Calculated properties

PtIr$_{2}$Rh in Pmm2, 193Ir nuclear gamma resonance (NGR) spectrum by DFT-r2SCAN -> site-averaged isomer shift δ$_{IS}$ (rel. to Ir metal) 0.08 mm/s
Y2Ir3PdGa4 in P-4m2, 193Ir Mössbauer spectrum by DFT-r2SCAN -> site-averaged isomer shift δ$_{IS}$ (rel. to Ir metal) 0.71 mm/s
InIr$_{8}$Y$_{3}$ in R3m, 193Ir nuclear gamma resonance (NGR) spectrum by DFT-r2SCAN -> site-averaged isomer shift δ$_{IS}$ (rel. to Ir metal) 0.84 mm/s
Ir$_{5}$MgLa$_{2}$B$_{2}$ in P4/mbm, 193Ir nuclear gamma resonance (NGR) spectrum by DFT-r2SCAN -> site-averaged isomer shift δ$_{IS}$ (rel. to Ir metal) 0.05 mm/s